Task: estimate the HSE06 on r2SCAN geometries result for the nearest metal to an H on metal at an O vacancy holding two H (charge 0) in non-crystalline In–Ga–Zn oxide with [In]:[Ga]:[Zn] = 1:4:1 (remark: such values missed their lab check; a learned potential made the glass).
Answer: site-averaged magnitude of the ⁷¹Ga NMR quadrupolar coupling C_Q (4 such Ga sites) 23.3 MHz, smallest magnitude of the ⁷¹Ga quadrupole coupling constant C_Q over 4 sites where the metal is Ga 18.8 MHz, upper end of the range of unsigned ⁷¹Ga quadrupole couplings C_Q at 4 such gallium sites 29.3 MHz and standard deviation (1σ) of the magnitude of the ⁷¹Ga quadrupolar coupling constant C_Q over 4 sites where that atom is Ga 4.8 MHz

Q: What does LAK on r2SCAN geometries give for a metal with a share of the trapped electrons at an O vacancy holding one H (charge -1; with two electrons trapped on metals) in non-crystalline In–Ga–Zn oxide with [In]:[Ga]:[Zn] = 4:1:1 (remark: such values missed their lab check; a learned potential made the glass; some sites may ionize in a larger cell; some sites aren't minima in HSE06; some sites include a lasting rearrangement of the glass; most sites are probably less stable than at charge +1)?
A: The site-averaged magnitude of the ⁷¹Ga NMR quadrupolar coupling C_Q (4 such Ga sites) is 17.1 MHz, the smallest magnitude of the ⁷¹Ga quadrupole coupling constant C_Q over 4 sites where the metal is Ga is 9.7 MHz, the upper end of the range of unsigned ⁷¹Ga quadrupole couplings C_Q at 4 such gallium sites is 27.0 MHz and the standard deviation (1σ) of the magnitude of the ⁷¹Ga quadrupolar coupling constant C_Q over 4 sites where that atom is Ga is 8.6 MHz.

Task: estimate the LAK on r2SCAN geometries result for a metal with a share of the trapped electrons at an O vacancy holding one H (charge -1; with two electrons trapped on metals) in non-crystalline In–Ga–Zn oxide with [In]:[Ga]:[Zn] = 2:1:2 (remark: such values missed their lab check; a learned potential made the glass; most sites may ionize in a larger cell; some sites aren't minima in HSE06; some sites include a lasting rearrangement of the glass; most sites are probably less stable than at charge +1).
Answer: site-averaged magnitude of the ⁷¹Ga NMR quadrupolar coupling C_Q (5 such Ga sites) 24.4 MHz, smallest magnitude of the ⁷¹Ga quadrupole coupling constant C_Q over 5 sites where the metal is Ga 16.8 MHz, upper end of the range of unsigned ⁷¹Ga quadrupole couplings C_Q at 5 such gallium sites 29.7 MHz and standard deviation (1σ) of the magnitude of the ⁷¹Ga quadrupolar coupling constant C_Q over 5 sites where that atom is Ga 5.5 MHz

Q: What does r2SCAN give for the metal atom (of those within 4 Å) whose 1s level changes most at an O vacancy (charge +2) in amorphous In-Ga-Zn oxide (In:Ga:Zn = 1:3:2) (remark: such values missed their lab check; a learned potential made the glass; some sites include a lasting rearrangement of the glass)?
A: The site-averaged magnitude of the ⁷¹Ga NMR quadrupolar coupling C_Q (7 such Ga sites) is 36.2 MHz, the smallest magnitude of the ⁷¹Ga quadrupole coupling constant C_Q over 7 sites where the metal is Ga is 18.6 MHz, the upper end of the range of unsigned ⁷¹Ga quadrupole couplings C_Q at 7 such gallium sites is 63.5 MHz and the standard deviation (1σ) of the magnitude of the ⁷¹Ga quadrupolar coupling constant C_Q over 7 sites where that atom is Ga is 17.1 MHz.

Q: What does LAK on r2SCAN geometries give for a metal with a share of the trapped electrons at an O vacancy (charge 0) in amorphous In-Ga oxide (In:Ga = 1:2) (remark: such values missed their lab check; a learned potential made the glass)?
A: The site-averaged magnitude of the ⁷¹Ga NMR quadrupolar coupling C_Q (9 such Ga sites) is 19.6 MHz, the smallest magnitude of the ⁷¹Ga quadrupole coupling constant C_Q over 9 sites where the metal is Ga is 10.2 MHz, the upper end of the range of unsigned ⁷¹Ga quadrupole couplings C_Q at 9 such gallium sites is 28.6 MHz and the standard deviation (1σ) of the magnitude of the ⁷¹Ga quadrupolar coupling constant C_Q over 9 sites where that atom is Ga is 5.2 MHz.

Task: estimate the LAK on r2SCAN geometries result for a metal with a share of the trapped electrons at interstitial H (charge -1; with two electrons trapped on metals) in a-InGaZnO4 model prepared by cooling at 3 K/ps (remark: such values missed their lab check; a learned potential made the glass; some sites may ionize in a larger cell; most sites include a lasting rearrangement of the glass; most sites are probably less stable than at charge +1).
Answer: upper end of the range of unsigned ⁷¹Ga quadrupole couplings C_Q at 10 such gallium sites 29.9 MHz and standard deviation (1σ) of the magnitude of the ⁷¹Ga quadrupolar coupling constant C_Q over 10 sites where that atom is Ga 6.7 MHz

Q: What does LAK on r2SCAN geometries give for the nearest metal to an H on metal at interstitial H (charge -1) in amorphous indium gallium oxide with an atomic In:Ga ratio of 1:5 (remark: such values missed their lab check; a learned potential made the glass; some sites include a lasting rearrangement of the glass; most sites probably have a lower form)?
A: The site-averaged magnitude of the ⁷¹Ga NMR quadrupolar coupling C_Q (8 such Ga sites) is 24.0 MHz, the smallest magnitude of the ⁷¹Ga quadrupole coupling constant C_Q over 8 sites where the metal is Ga is 6.3 MHz, the upper end of the range of unsigned ⁷¹Ga quadrupole couplings C_Q at 8 such gallium sites is 34.4 MHz and the standard deviation (1σ) of the magnitude of the ⁷¹Ga quadrupolar coupling constant C_Q over 8 sites where that atom is Ga is 10.2 MHz.

Q: What does LAK on r2SCAN geometries give for the nearest metal to an H on metal at an O vacancy holding one H (charge +1) in non-crystalline In–Ga–Zn oxide with [In]:[Ga]:[Zn] = 5:1:3 (remark: such values missed their lab check; a learned potential made the glass)?
A: The site-averaged magnitude of the ⁷¹Ga NMR quadrupolar coupling C_Q (4 such Ga sites) is 17.0 MHz, the smallest magnitude of the ⁷¹Ga quadrupole coupling constant C_Q over 4 sites where the metal is Ga is 6.7 MHz, the upper end of the range of unsigned ⁷¹Ga quadrupole couplings C_Q at 4 such gallium sites is 22.1 MHz and the standard deviation (1σ) of the magnitude of the ⁷¹Ga quadrupolar coupling constant C_Q over 4 sites where that atom is Ga is 7.0 MHz.